{"compound": "(010) Co₃Ni₂Ru₂ surface", "space_group": "No. 8", "system": "7.1 Å thick layer", "method": "r2SCAN meta-GGA", "density of states within about 0.2 eV of the Fermi level [states/eV per atom]": 0.954, "spin polarisation near the Fermi level [%]": -39.52, "largest spin moment on one atom [μB]": 2.155}
{"compound": "Ni₃Rh", "system": "(100) slab, approximately 8 Å in thickness, {0001}-oriented with respect to the parent hexagonal axes", "method": "DFT (PBEsol)", "density of states within about 0.2 eV of the Fermi level [states/eV per atom]": 1.549, "spin polarisation near the Fermi level [%]": -59.65, "largest spin moment on one atom [μB]": 0.872}
{"compound": "(010) Ca₃Ge₄Zn₂ surface", "space_group": "No. 12", "system": "4.2 Å thick layer", "method": "r2SCAN+D3(BJ)", "density of states within about 0.2 eV of the Fermi level [states/eV per atom]": 0.511}
{"compound": "NbW8", "space_group": "I4/mmm", "system": "(100) surface, 19.0 Å film", "method": "WC", "density of states within about 0.2 eV of the Fermi level [states/eV per atom]": 0.594}
{"compound": "Pt₄Rh", "system": "(110) slab, t_film ≈ 9 Å, surface ∥ parent {210}_cubic, outermost Pt → Pd", "method": "DFT (PBEsol)", "density of states within about 0.2 eV of the Fermi level [states/eV per atom]": 1.792}
{"compound": "CrRu5", "space_group": "Cm", "system": "(010) surface, 5.3 Å film", "method": "r2SCAN meta-GGA", "density of states within about 0.2 eV of the Fermi level [states/eV per atom]": 1.287}
{"compound": "CNbTa", "space_group": "No. 156", "method": "HSE06 hybrid DFT", "density of states within about 0.2 eV of the Fermi level [states/eV per atom]": 0.203}
{"compound": "NbPt6Ni2", "system": "(100) film, about 11 Å thick (on the ordered crystal's own axes)", "method": "MS-B86bl", "density of states within about 0.2 eV of the Fermi level [states/eV per atom]": 0.871}
{"compound": "(110) ordered Ta₂W₂.₅Mo₀.₅ surface", "space_group": "No. 123", "system": "4.5 Å thick layer", "method": "DFT (PBEsol)", "density of states within about 0.2 eV of the Fermi level [states/eV per atom]": 1.353}
{"compound": "(110) NiPtW surface", "space_group": "No. 107", "system": "9.6 Å thick layer", "method": "vdW-DF3-opt2", "density of states within about 0.2 eV of the Fermi level [states/eV per atom]": 0.927}
{"compound": "(112̄0) GaNi₂Y surface", "space_group": "No. 166", "system": "12.3 Å thick layer", "method": "DFT (PBEsol)", "density of states within about 0.2 eV of the Fermi level [states/eV per atom]": 0.705}
{"compound": "Ta2Mo", "space_group": "P4/nmm", "system": "(001) surface, 9.8 Å film", "method": "DFT-LDA", "density of states within about 0.2 eV of the Fermi level [states/eV per atom]": 1.204}